Simulation summary

AlNb3 (space group Pm-3n), unsupported Ø 1.02 nm nanowire with [100] axial orientation, made, 24 atoms/cell, cell formula Al6Nb18; r2SCAN (remark: magnetic here, unlike the bulk, perhaps spuriously); mean bond-length relaxation (d_relaxed − d_ideal)/d_ideal from the ideal cut: -2.3 %; maximum transverse internuclear separation d_max in the wire: 9.0 angstrom
reaction Co(acac)2* → Co(CH3C(O)CC(CH3)O)(acac)* + H* on Co/Si-terminated CoSi2(110), acac: acetylacetonate; optB88-vdW//rev-vdW-DF2 (remark: the same calculation in rev-vdW-DF2 missed its lab check); activation energy from the adsorbed reactant: 1.30 eV; energy of the activated complex relative to the reactant in the gas phase: -1.83 eV
otherwise H-passivated Si(001)-(2×1) surface, band of the Si-Si stretch of SiH3 bonded to Si (mixed with the motion of the slab's own bonds; one mode per cell) at the reacting site after the step Si2H6(g) → Si2H5* + H* (at the two atoms of one dimer (bare Si and bare Si)), in-plane cell area of 2.4 nm²; r2SCAN+rVV10 (remark: the product may have lower forms); portion of the band attributable to the stated motion: 52 %
α-Ga2O3 (R-3c) with Cl on 4.17% of the O sites (2.6×10²¹ cm⁻³), periodic array of neutral dopants, at the undoped r2SCAN lattice, no spin-orbit coupling; HSE06 on r2SCAN geometries (remark: not checked against measurements); VBM energy of the doped crystal relative to the pristine VBM, after alignment at the host cores: -0.030 eV; VBM spectral weight: 93 %; Cl-projected weight of the valence-band edge: 4.2 %; conduction-band shift ΔE_c relative to the undoped crystal, aligned at the host cores: -0.195 eV; band-unfolding weight of the CBM state: 97 %; Cl character of the CBM: 1.9 %
subsurface interstitial S under the stepped Ru(10-15) surface, 1.0 S atoms/nm², most stable site up to 2.15 Å deep; r2SCAN+rVV10 on rescaled rev-vdW-DF2 geometries (remark: the same calculation in rev-vdW-DF2 missed its lab check on pure metals; a host atom moved far off its site; metastable, as a structure with a displaced host atom lies lower); absorption energy (S referenced to gas-phase H2S − H2, negative = exothermic): 1.21 eV; energy relative to adsorbed S: 4.21 eV
hydroxylated m-HfO2(-111), 2.3 terminal OH nm⁻² and 2.3 bridging OH nm⁻², ordered monolayer of the silanetriol C18H40O3Si (O-H* + R-Si(OH)3 → O-Si(OH)2R* + H2O, R = octadecyl); rev-vdW-DF2 (remark: this kind of calculation missed its lab check; the silanes aren't cross-linked; at one density or more, protons moved, so the layer isn't quite the equation's product; at one density or more, includes a rearrangement of the surface); optimal packing density in terms of energy per molecule, comparing 2.29 and 4.58: 2.29 molecules/nm²
GeSe in non-crystalline form, reaction Ge-Ge + H2 → Ge-H + H-Ge of one molecule with one Ge-Ge bond, search over bonds of this kind, lowest result; PBE0-D3(BJ) on r2SCAN+rVV10 geometries (remark: the same calculation in r2SCAN+rVV10 missed its lab check on reaction energies; a learned potential made the glass); overall reaction energy from the free gas molecule and guest-free glass to the product (negative if downhill): 0.09 eV
rutile TiO2, iridium substitutional on titanium (Ir_Ti), charge +2, spin 3/2, about D2h symmetry, nucleus: O with 3 Ti at 1.93 to 2.00 Å, 4.56 Å from the atom with the most spin, mean of 8 alike; r2SCAN on HSE06 geometries; net spin within the atom's Voronoi cell: 0.006 electrons
reconstructed, initially clean β-Si3N4(0001) surface with 2.7 adsorbed H atoms per nm², reaction H(g) → H(surface), surface area of 1.50 nm² per cell; rev-vdW-DF2//r2SCAN+rVV10 (remark: not checked against measurements; its edge-sharing tetrahedra may be unusually reactive); mean energy change of the reaction on going from zero to this coverage: -3.76 eV
diffusion of the pair of substitutional W and a vacancy on Ni sites in bulk CsCl-type NiAl; PBEsol (remark: not checked against measurements); activation energy for migration: 2.59 eV
gaseous MnMe(CO), name: carbonyl(methyl)manganese; G0W0@ωB97X-D3(BJ)//ωB97X-D3(BJ) (remark: not checked against measurements; a structure keeps a stray imaginary mode); binding energy of occupied level 13 counted down from the HOMO, degenerate levels counted once: 15.3 eV; binding energy of occupied level 14 counted down from the HOMO, degenerate levels counted once: 15.5 eV; binding energy of occupied level 15 counted down from the HOMO, degenerate levels counted once: 18.5 eV; binding energy of occupied level 16 counted down from the HOMO, degenerate levels counted once: 18.9 eV; binding energy of occupied level 17 counted down from the HOMO, degenerate levels counted once: 21.1 eV; binding energy of occupied level 18 counted down from the HOMO, degenerate levels counted once: 34.2 eV
corundum (Al2O3), nitrogen-zinc pair (N_O–Zn_Al), net charge 0, spin quantum number 1, approx. C1 local symmetry; r2SCAN on HSE06 geometries; combined contribution of all aluminum atoms to the net spin magnetisation: 0.02 electrons; combined contribution of all nitrogen atoms to the net spin magnetisation: 1.48 electrons; combined contribution of all oxygen atoms to the net spin magnetisation: 0.45 electrons; combined contribution of all zinc atoms to the net spin magnetisation: 0.05 electrons
O-site F in amorphous In-Ga mixed oxide ([In]:[Ga] = 3:1), site average; HSE06 (relaxed in HSE06) + transition-state theory with r2SCAN prefactors (remark: a learned potential made the glass; not checked against measurements; a lower hop is often missed; one hop doesn't show how mobile it is); log10 ν for the lowest-barrier F move to another site, ν in s⁻¹, q = +1, at 100 °C: -10.4; log10 ν for the lowest-barrier F move to another site, ν in s⁻¹, q = +1, at 250 °C: -3.6; log10 ν for the lowest-barrier F move to another site, ν in s⁻¹, q = +1, at 400 °C: 0.1
interstitial F at the coincidence interface of Si-terminated NiSi2(111) with O-terminated α-quartz SiO2(0001), most stable site, solute coverage 1 atom per 0.88 nm², 7:4 coincidence cell, 19.1° rotation, SiO2 strained 2.4% and 2.4%; r2SCAN (remark: an idealized interface, with no sites tried inside the SiO2; the partner has distorted); shortest F–Si interatomic distance involving the solute: 1.63 angstrom; Bader charge of solute F: -0.90 e; Voronoi volume of the F solute: 16.9 Å3
NbC (space group Fm-3m), Zr on Nb's site; r2SCAN; partial charge on zirconium from Bader analysis: 1.97 e; atomic magnetic moment of zirconium: 0 Bohr magnetons; V_rel: 3.1 Å3; shortest zirconium-carbon distance: 2.27 angstrom
bare Rh(111), band of the bend of CH bonded to two C and Rh (mixed with the C-C stretch of CH bonded to two C and Rh; the 3rd highest in wavenumber of 6 such; 2 modes per cell) at the reacting site after the step RuCp2 → Ru(C5H5)* + C5H5*, 1.0 nm² cell; PBEsol (remark: not checked against measurements; the product may have lower forms); I_IR per cell (E ⊥ surface): 0.7 km/mol
GaP, cadmium-hydrogen pair (Cd_Ga–H_i), most stable configuration of each charge state; HSE06 (remark: the pair may not be bound; not checked against measurements); relaxation volume (charge state -2, electron reservoir at the VBM): 12.5 Å3; relaxation volume for q = -2, E_F at the CBM: 18.8 Å3; (dE_f/dε_∥)_min over orientations, (001) biaxial strain, tension positive, q = -2, E_F = E_VBM: -80 meV/%; largest (most positive) strain derivative of the formation energy among defect orientations, (001) biaxial tension, charge state -2, Fermi level at the valence band maximum: -77 meV/%; strain derivative of the defect formation energy for uniaxial stress along [110] (tensile strain positive), charge state -2, E_F at the VBM, minimum over defect orientations: -46 meV/%; formation energy change per unit tensile strain under [110] uniaxial stress, highest value over orientations, q = -2, E_F at the valence band maximum: -31 meV/%
a-SiO2 (4.1 OH/nm²), etch step (*O)3SiF + HCl(g) + NH3(g) → (*O)2SiClF + *OH + NH3(g) (HCl breaking the Si-O back bond, with NH3 as the proton's relay), at the Si atom initially bonded to one F (1.58 Å) and three O (1.60, 1.61, 1.63 Å), 1.63 Å bond cleaved, 1.45 nm² surface cell; HSE06-D3(BJ)//r2SCAN+rVV10 with a CCSD(T) cluster correction (remark: not checked against measurements; a proton is already shared or passed in the adsorbed state; one patch of a glass that a learned potential made; one site of one small amorphous model; the reference surface relaxed to a lower form; the surface is metastable, as it has a lower form); total binding energy of the two coadsorbed reactants relative to the free molecules and surface (negative if bound): -1.46 eV
isolated Co atom dissolved interstitially in a-C:H (H atomic fraction 36%), E_F = E_CBM − E_g/2; r2SCAN (remark: not checked against measurements; the glass is a bond-switching model; charge or spin leaves the guest in some cells); preferred charge state: 0.00 e
pre-reaction complex of the gas-phase oxidative addition Ni(CO)3 + H2S → NiH(SH)(CO)3, in the singlet electronic state; ωB97M-V//ωB97X-D3(BJ) (remark: not checked against measurements); enthalpy at 298 K with respect to the infinitely separated reactants: -39.9 kJ/mol
the product complex of the gas-phase abstraction IrH(CO)4 + O → Ir(CO)4 + OH, triplet; ωB97X-D3(BJ); length of the Ir–H bond that is cleaved in the reaction: 2.56 angstrom; Ir-H MBO (bond broken on reaction): 0.07; O–H separation for the bond created by the reaction: 0.99 angstrom; Mayer bond order of the new O–H bond made by the reaction: 0.91
zinc-blende GaSb (space group F-43m), Be on Ga's site next to a vacancy of Sb, in its lowest form at each charge; HSE06 (remark: not checked against measurements); lowest principal value of the defect elastic dipole, q = +2, Fermi energy at the valence-band maximum (expansion positive): 5.2 eV; median eigenvalue of P_ij for q = +2 and E_F = E_v (positive = lattice expansion): 5.2 eV; largest principal elastic dipole component, q = +2, Fermi level referenced to and set at the VBM (positive sign for lattice dilation): 6.4 eV
Zn_i in amorphous W39Si23N38, relaxed from the largest voids, site-averaged; r2SCAN (remark: a learned potential made the glass); net Bader charge on Zn in the relaxed resting position: 0.71 e; atomic volume of Zn at its relaxed site from Bader analysis: 12.5 Å3; local moment on the Zn atom at its resting site: 0 Bohr magnetons; nearest-neighbour distance from Zn at its equilibrium position: 2.00 angstrom
HBr on unpassivated, bare Nb(110), intact molecule, surface coverage 0.81 nm^-2; r2SCAN+rVV10 (remark: at best metastable, as a reacted form is lower in r2SCAN+rVV10); net Bader charge of the adsorbate: -0.06 e; change in work function on adsorption (ΔΦ): -0.47 eV